Computed values

According to r2SCAN+rVV10, bis(cyclopentadienyl)dimethylhafnium adsorbed on a full inhibitor layer of pyridine (bound by pyridine → C5H4N* + ½ H2; 4.7 per nm²) on bare Cu(111) (1.48 nm² cell) has a closest Hf···H contact, Hf of the molecule to H of an inhibitor of 3.42 Å, a z(Hf, precursor) − z(top heavy atom, undisturbed layer) of 4.0 Å and a Bader charge of the adsorbate of -0.01 e. According to r2SCAN+rVV10, tetrakis(dimethylamido)hafnium adsorbed on a full inhibitor layer of 1,2-ethanedithiol (bound by ethanedithiol → C2H5S2* + ½ H2; 3.4 per nm²) on clean W(110) (lateral cell area: 1.48 nm²) has a closest Hf···H contact, Hf of the molecule to H of an inhibitor of 3.01 Å, a z(Hf, precursor) − z(top heavy atom, undisturbed layer) of 3.2 Å and a Bader charge of the adsorbate of -0.01 e.